Simulation summary

| crystal | case | theory | remark | result |
|---|---|---|---|---|
| bare Mo(110) | reaction [C4H9S]* + Ru(tmm)(CO)3 → [C4H9S]Ru(tmm)(CO)2* + CO (Ru(tmm)(CO)3 = tricarbonyl(trimethylenemethane)ruthenium) at a full inhibitor layer of butanethiol (bound by BuSH → C4H9S* + ½ H2; 5.9 per nm²), less one molecule per cell,, 1.54 nm² cell | r2SCAN+rVV10 | not checked against measurements; the separated products may be too high | reaction energy between isolated reactants and isolated products 0.97 eV |
| bare Ru(0001) surface | reaction [C6H17N2Si]* + CoCp(CO)2 → [C6H17N2Si]Co(C5H5)(CO)* + CO (CoCp(CO)2 = dicarbonyl(cyclopentadienyl)cobalt) at a full inhibitor layer of bis(dimethylamino)dimethylsilane (bound by SiMe2(NMe2)2 → SiC6H17N2* + ½ H2; 1.9 per nm²), 1.57 nm² supercell | r2SCAN+rVV10 | not checked against measurements | ΔE, separated reactants → adsorbed products 1.15 eV; reaction energy between isolated reactants and isolated products 1.46 eV |